Calculated properties

MgCdZn2S4 (R3m, no. 160), -2.4% uniaxial strain along [11-20] | r2SCAN meta-GGA | lattice parameter c: 39.06 Å | density: 3.813 g/cm^3 | mean NN distance: 2.368 Å | shortest Cd–X distance (X in the first shell): 2.485 Å | longest Cd bond length in the first coordination shell: 2.532 Å | average transverse strain: 0.743 %
BaCaAg2Sn2 (Imm2, no. 44), -2.25% biaxial strain in the (100) plane | r2SCAN meta-GGA | lowest zone-center optical phonon frequency (negative if imaginary): 52.34 cm^-1
Sc3AlO (Pm-3m, no. 221) | MACE-MPA-0 (machine-learned potential) | bulk modulus: 91 GPa
Be2CdZnTe4 (I-4, no. 82) | PET-OMAD-S (machine-learned potential) | heat of formation: -0.35 eV per atom
Mg2Rh2P (P4/mbm) | r2SCAN meta-GGA | volume: 15.7 Å^3/atom
xenotime-type gadolinium arsenate, +1.12% shear strain between [110] and [001] | HSE06 hybrid DFT | largest local spin magnetic moment μ_spin: 6.948 μB | strain energy E_s: 0.311 meV per atom | shear stress component: 0.650 GPa
zirconium ditelluride (P2_1/m, no. 11) | DFT (PBEsol) | average DOS within approximately ±0.2 eV of the Fermi level: 0.157 states/eV per atom
Sn7Ge4Si (P3m1, no. 156) | HSEsol+SOC | volume: 28.7 Å^3/atom
γ-indium monoselenide (R3m, no. 160), +1.5% uniaxial strain along [1-100] | PET-OMAD-S+D3(BJ) (machine-learned potential) | volume: 27.5 Å^3/atom
TaNbPdNi (P4mm, no. 99) | r2SCAN meta-GGA | volume: 15.4 Å^3/atom
Mg2Ta2IBr7 (Cm) | DFT-LDA (remark: doubtful: it includes the strain energy of another functional's geometry) | heat of formation: -1.16 eV per atom
CsClI6 (R-3m) | PET-MAD-S 1.6 (machine-learned potential) | bulk modulus: 9 GPa